First-principles data

compound	case	method	remark	bond length O-Hf [Å]	bond length O-Ta (to the adsorbate) [Å]	hydrogen-bond length from H to its acceptor (accepted from O) [Å]
monoclinic HfO2(-111) hydroxylated to 2.3 bridged and 2.3 terminal OH groups/nm²	surface O atom (bonded to Hf, and to Ta of the adsorbate; accepting an H bond from O; level with the adsorbate-free surface's top heavy atom) beside the adsorbed product of the step O-H* + Ta(NtBu)(NEt2)3 → O-Ta(NtBu)(NEt2)2* + HNEt2, coverage 0.76 per nm²	r2SCAN+rVV10	the product may have lower forms	2.06	1.86	1.93